formula, symmetry, system, theory, remark, result
Hf2CrNi, P4/mmm, on the lattice of Hf2CrPt, DFT-HSE06, doubtful, elastic constant C11 48.69 GPa; elastic constant C12 19.48 GPa; elastic constant C13 83.56 GPa; elastic constant C33 144.9 GPa; elastic constant C44 56.18 GPa
ReFeRhGe, F-43m, -, DFT-PBEsol, doubtful: the cell is unstable against strain in DFT, elastic constant C11 184.7 GPa; elastic constant C12 280.0 GPa; elastic constant C44 57.54 GPa
Pb3Hg2Se5, R-3m, -, MACE-MPA-0 (machine-learned potential), -, elastic constant C11 56.50 GPa; elastic constant C12 49.53 GPa; elastic constant C13 37.88 GPa; elastic constant C33 70.11 GPa; elastic constant C44 -0.19 GPa
Rb2RuF6, P-3m1, on the lattice of Cs2RuF6, CHGNet 0.3.0 (machine-learned potential), -, elastic constant C11 11.29 GPa; elastic constant C12 2.90 GPa; elastic constant C13 -3.51 GPa; elastic constant C33 0.40 GPa; elastic constant C44 1.17 GPa
YBi, Pm-3m, -, PET-OMat-S (machine-learned potential), doubtful: the cell is unstable against strain in DFT, elastic constant C11 19.71 GPa; elastic constant C12 70.43 GPa; elastic constant C44 -32.73 GPa
La6Co2Pd, P-31m, -, SevenNet-0 (machine-learned potential), doubtful: it relaxed to a cell whose proportions differ from the given one's by over 8%, elastic constant C11 31.60 GPa; elastic constant C12 32.42 GPa; elastic constant C13 26.34 GPa; elastic constant C33 40.59 GPa; elastic constant C44 4.37 GPa
HfAlIr2, Fm-3m, -, DFT-PBEsol, doubtful: the cell is unstable against strain in DFT, elastic constant C11 100.6 GPa; elastic constant C12 298.7 GPa; elastic constant C44 88.46 GPa
CaGeS2O8, R-3m, -, MACE-MPA-0 (machine-learned potential), -, elastic constant C11 60.14 GPa; elastic constant C12 27.07 GPa; elastic constant C13 52.78 GPa; elastic constant C33 160.7 GPa; elastic constant C44 -76.87 GPa
Zr3Pd5, P4/mmm, on the lattice of Ti3Pd5, PET-OMAD-S (machine-learned potential), -, elastic constant C11 302.2 GPa; elastic constant C12 304.0 GPa; elastic constant C13 222.2 GPa; elastic constant C33 372.5 GPa; elastic constant C44 88.27 GPa
CuGaTi2Se6, R3, -, MACE-MPA-0 (machine-learned potential), -, elastic constant C11 47.98 GPa; elastic constant C12 20.18 GPa; elastic constant C13 6.81 GPa; elastic constant C33 47.59 GPa; elastic constant C44 -15.62 GPa
Co4Ga3Pb, P4/mmm, -, PET-OMat-S (machine-learned potential), -, elastic constant C11 174.3 GPa; elastic constant C12 109.3 GPa; elastic constant C13 79.52 GPa; elastic constant C33 173.2 GPa; elastic constant C44 -113.1 GPa
Na2PbSnO4, P-6m2, -, MACE-MPA-0 (machine-learned potential), -, elastic constant C11 77.70 GPa; elastic constant C12 79.99 GPa; elastic constant C13 19.29 GPa; elastic constant C33 118.8 GPa; elastic constant C44 35.31 GPa
MgPb5Se2Te4, P3m1, -, PET-OMat-S (machine-learned potential), -, elastic constant C11 42.88 GPa; elastic constant C12 42.36 GPa; elastic constant C13 10.06 GPa; elastic constant C33 85.34 GPa; elastic constant C44 9.41 GPa
cuprous oxide, Fm-3m, -, AM05, doubtful: the cell is unstable against strain in DFT, elastic constant C11 178.0 GPa; elastic constant C12 119.1 GPa; elastic constant C44 -24.45 GPa
Co4AuGa5, P4/mmm, -, SevenNet-l3i5 (machine-learned potential), -, elastic constant C11 190.5 GPa; elastic constant C12 129.8 GPa; elastic constant C13 134.6 GPa; elastic constant C33 183.7 GPa; elastic constant C44 -124.6 GPa
CsMg4N2As, P4/mmm, -, DFT-PBEsol, -, elastic constant C11 125.4 GPa; elastic constant C12 23.65 GPa; elastic constant C13 6.39 GPa; elastic constant C33 60.51 GPa; elastic constant C44 -0.14 GPa
Na2PbMnP2O8, P-3m1, -, SevenNet-l3i5 (machine-learned potential), -, elastic constant C11 121.4 GPa; elastic constant C12 77.01 GPa; elastic constant C13 55.05 GPa; elastic constant C33 105.9 GPa; elastic constant C44 15.38 GPa
Rb2CdPbTe4, I-42m, -, DFT-PBEsol, -, elastic constant C11 30.62 GPa; elastic constant C12 11.35 GPa; elastic constant C13 8.43 GPa; elastic constant C33 39.72 GPa; longitudinal speed of sound in a polycrystal 2.081 km/s
lead orthogermanate, I4/mmm, -, MACE-MPA-0 (machine-learned potential), doubtful: the cell is unstable against strain in DFT, elastic constant C11 159.7 GPa; elastic constant C12 71.38 GPa; elastic constant C13 67.99 GPa; elastic constant C33 129.7 GPa; elastic constant C44 -38.06 GPa
Ti2N2O, P-3m1, -, DFT-HSE06, doubtful: the cell is unstable against strain in DFT, elastic constant C11 373.0 GPa; elastic constant C12 218.0 GPa; elastic constant C13 158.8 GPa; elastic constant C33 296.9 GPa; elastic constant C44 95.69 GPa
ordered La2Sn0.5Si0.5Ge2, P4/m, -, PET-OMat-S (machine-learned potential), -, elastic constant C11 45.43 GPa; elastic constant C12 65.55 GPa; elastic constant C13 50.99 GPa; elastic constant C33 110.8 GPa; elastic constant C44 38.63 GPa
TaPt, Pm-3m, on the lattice of TaCo, MACE-MPA-0 (machine-learned potential), -, elastic constant C11 288.9 GPa; elastic constant C12 570.4 GPa; elastic constant C44 183.2 GPa
Mn4Co3Ni, P4/mmm, -, MEAM (force field), -, elastic constant C11 148.7 GPa; elastic constant C12 197.3 GPa; elastic constant C13 165.1 GPa; elastic constant C33 194.7 GPa; elastic constant C44 91.34 GPa
LaPtPdIn2, P4/nmm, -, PET-OMat-S (machine-learned potential), -, elastic constant C11 86.64 GPa; elastic constant C12 86.62 GPa; elastic constant C13 80.34 GPa; elastic constant C33 100.1 GPa; elastic constant C44 16.01 GPa
ordered YTa0.5Nb0.5Si, P-4m2, -, PET-MAD-S 1.6 (machine-learned potential), -, elastic constant C11 111.1 GPa; elastic constant C12 118.0 GPa; elastic constant C13 51.05 GPa; elastic constant C33 145.7 GPa; elastic constant C44 50.21 GPa
Mg3AuAg2, P4/mmm, -, EAM (force field), -, elastic constant C11 71.28 GPa; elastic constant C12 87.40 GPa; elastic constant C13 76.93 GPa; elastic constant C33 86.63 GPa; elastic constant C44 47.93 GPa
CeFeO3, R-3c, -, MACE-MPA-0 (machine-learned potential), -, elastic constant C11 123.4 GPa; elastic constant C12 212.9 GPa; elastic constant C13 80.27 GPa; elastic constant C33 155.4 GPa; elastic constant C44 25.54 GPa
Fe3Al2Sn, P-3m1, -, DFT-r2SCAN, doubtful, elastic constant C11 191.6 GPa; elastic constant C12 93.32 GPa; elastic constant C13 50.21 GPa; elastic constant C33 286.5 GPa; elastic constant C44 13.60 GPa; orbital moment of the most magnetic element 0.067 μB
Pd5Zn4Al, P4/mmm, -, PET-OMAD-S (machine-learned potential), -, elastic constant C11 144.3 GPa; elastic constant C12 165.4 GPa; elastic constant C13 141.3 GPa; elastic constant C33 188.7 GPa; elastic constant C44 79.64 GPa
TiRh2Ga, Fm-3m, -, DFT-r2SCAN, doubtful: the cell is unstable against strain in DFT, elastic constant C11 175.2 GPa; elastic constant C12 236.8 GPa; elastic constant C44 97.25 GPa
NaUS4, R-3m, -, SevenNet-l3i5 (machine-learned potential), -, elastic constant C11 79.25 GPa; elastic constant C12 80.59 GPa; elastic constant C13 17.54 GPa; elastic constant C33 27.97 GPa; elastic constant C44 8.40 GPa
tungsten, I4/mmm, -, CHGNet 0.3.0 (machine-learned potential), doubtful: it relaxed to a cell whose proportions differ from the given one's by over 8%, elastic constant C11 355.8 GPa; elastic constant C12 221.8 GPa; elastic constant C13 289.9 GPa; elastic constant C33 359.5 GPa; elastic constant C44 53.88 GPa